tetragonal bismuth gallium oxide BiGaO3 (No. 99)
functional: r2SCAN shifted to the HSE06 gap
refractive index at 589 nm (across c): 2.40
refractive index at 589 nm (along c): 2.22

rhombohedral rubidium nickel sulfide RbNi2S3 (No. 166)
functional: DFT (r2SCAN)
formation energy: -0.75 eV per atom

Sr3Sn2S7 (Pbam)
functional: DFT (r2SCAN)
volume: 24.7 Å³ per atom

orthorhombic MnFeSiO4 (No. 62)
functional: r2SCAN+U
shear modulus: 50.7 GPa
Young's modulus: 135 GPa
Poisson ratio: 0.33
density: 4.27 g/cm³
hydrostatic bulk modulus: 133 GPa
universal anisotropy index: 0.60
measured: density = 4.249 g/cm³ (olivine, 298 K, X-ray diffraction)

monoclinic Ba2BiSbO6 (No. 12)
functional: hybrid DFT (HSE06)
calculated band gap: 2.81 eV

CsCrSnS4 (Pm)
functional: r2SCAN+rVV10
electron mass (along a): 0.40 m_e
electron mass (along b): 0.59 m_e
electron mass (normal to the ab plane): 6.5 m_e

Cr2VO6 (Pbcn)
functional: r2SCAN+U
formation energy: -2.22 eV per atom

Am2Ti3O8 (C2/m)
functional: r2SCAN+U
plasma frequency: 0.27 eV
rms Fermi velocity: 0.64 ×10⁵ m/s
resistivity times mean free path: 507 ×10⁻¹⁶ Ω m²
lowest plasma frequency: 0.22 eV
highest plasma frequency: 0.33 eV
resistivity times mean free path along best axis: 321 ×10⁻¹⁶ Ω m²

orthorhombic lanthanum neptunium fluoride LaNpF6 (No. 44)
functional: DFT (r2SCAN)
nearest neighbours (La–F): 2.35 Å
nearest neighbours (Np–F): 2.39 Å

monoclinic barium scandium uranium sulfide Ba2ScUS6 (No. 14)
functional: r2SCAN+rVV10 shifted to the HSE06 gap
refractive index at long wavelengths: 2.49
electronic permittivity: 6.18
refractive index at 589 nm: 2.69
birefringence at long wavelengths: 0.009
birefringence at 589 nm: 0.009
onset of direct absorption at 1 per μm: 2.87 eV

tetragonal yttrium nickel rhodium silicide Y2Ni4RhSi3 (No. 115)
functional: DFT (r2SCAN)
resistivity times mean free path along worst axis: 22.4 ×10⁻¹⁶ Ω m²

tetragonal zirconium niobium nitride Zr4NbN4 (No. 87)
functional: DFT (r2SCAN)
mean Bader basin volume (Zr): 12.6 Å³
mean Bader basin volume (Nb): 18.4 Å³
mean Bader basin volume (N): 12.1 Å³

tetragonal rubidium gold fluoride Rb2AuF4 (No. 123)
functional: DFT (r2SCAN)
formation energy: -2.16 eV per atom

monoclinic C12H16Cl4N2Pd (No. 12)
functional: r2SCAN+rVV10
elastic constant (C44): 2.1 GPa
elastic constant (C55): 2.4 GPa
elastic constant (C66): 1.4 GPa
elastic constant (C15): -0.6 GPa
elastic constant (C25): 0.5 GPa
elastic constant (C35): 7.1 GPa

tetragonal Mg4RhPt3 intermetallic (No. 139)
functional: DFT (r2SCAN)
reflectance (450 nm): 59 %
reflectance (550 nm): 66 %
reflectance (633 nm): 68 %
reflectance (650 nm): 68 %

cubic Sr2NiRhZn6 intermetallic (No. 225)
functional: DFT (r2SCAN)
mean Bader charge (Sr): 1.40 e
mean Bader charge (Ni): -0.75 e
mean Bader charge (Rh): -1.15 e
mean Bader charge (Zn): -0.15 e